Calculated properties

r2SCAN meta-GGA predicts that tetragonal CuIr₅ (space group P4/mmm, No. 123) (cell parameters taken from Ni₅Cu) has a mean nearest-neighbour (NN) spacing of 2.425 Å and an average Ir-site bond length (12 nearest neighbors) of 2.485 Å.
r2SCAN meta-GGA predicts that rhombohedral Cu₄BaP₂ (space group R-3m, No. 166) (ε_biax = -3% in the (0001) plane, all other strains zero) (remark: doubtful) has an energy relative to the unstrained structure of 25.06 meV atom⁻¹.
rev-vdW-DF2 gives YSc2Pd3 (space group P4/mmm) (at 10 GPa) a density of states N(E) averaged over approximately EF ± 0.2 eV of 0.669 states/eV per atom.
LAK predicts that hexagonal Al₃Hf₄ (space group P6/mmm, No. 191) has a density of states N(E) averaged over approximately EF ± 0.2 eV of 0.337 states/eV per atom.